First-principles data

According to r2SCAN meta-GGA, tetragonal Sc3FePd12 (P4/mmm) has a formation energy from the elements of -0.68 eV/atom.